Q: What does r2SCAN give for an O atom (bonded to 1 In, 1 Ga and 2 Zn; 2.68 Å from the defect) at interstitial H (charge -1; as H on metal; nearest metals Zn at 1.7 Å, In at 1.9 Å, Zn at 2.4 Å, In at 3.1 Å and Ga at 3.5 Å) in InGaZnO<sub>4</sub> in the amorphous phase (remark: such values missed their lab check; a learned potential made the glass; usually not the lowest form at this charge)?
A: The ¹⁷O NMR quadrupolar coupling parameter C_Q is -1.94 MHz and the η (EFG) is 0.79.